The zirconium–titanium complex ($\mathrm{Zr_{Hf}}$–$\mathrm{Ti_{Hf}}$) in baddeleyite-type HfO$_{2}$ (charge state 0) was studied in r²SCAN, where its Bader charge of O (mean over 2 atoms 2.9 Å from the defect's centre, the lower in value of 2 sorts there) equals -1.34 e, its Bader charge of O (one atom 2.9 Å from the defect's centre, the higher in value of 2 sorts there) equals -1.25 e, its Bader charge of O (one atom 3.2 Å from the defect's centre) equals -1.35 e, its Bader charge of O (one atom 3.7 Å from the defect's centre) equals -1.35 e, its Bader charge of O (one atom 3.8 Å from the defect's centre) equals -1.32 e and its Bader charge of Hf (one atom 3.9 Å from the defect's centre) equals 2.65 e.